At the LC-ωPBE level, an O vacancy near the interface of SiO2 on the polar faces of 4H-SiC (model 4) (5.1 Å into the amorphous SiO2 from interface 1, the Si face, (0001), of 4H-SiC against SiO2, total charge 0, reaction: Si-Si + a free H atom → Si• + H-Si, or a bridge of H) (remark: one path at one site in one model; not checked against measurements) shows a ΔE_IS vs. the neutral site and an isolated H atom of 0.08 eV, a TS energy relative to the neutral site and a gas-phase H atom of 0.15 eV and a relative energy of the final state, neutral site plus free H atom as reference of -2.33 eV.
According to HISS, a normal Si-O bond in the near-interface region of SiO2 on GaN(1-100) (1.3 Å into the amorphous SiO2 from interface 1, total charge 0, reaction: among the atoms of Si-O + a free H atom, a step that forms O-H) (remark: one path at one site in one model; not checked against measurements) has a ΔE_IS vs. the neutral site and an isolated H atom of 0.12 eV.